DFT results

Formula & Space group & Theory & Resistivity–mean free path product along the worst axis [×10⁻¹⁶ Ω m²] \\
\hline
LaAu11Ga & C2/m & DFT (r2SCAN) & 23.5 \\
BiNbNiSe3 & P21/m, #11 & DFT (r2SCAN) & 54.0 \\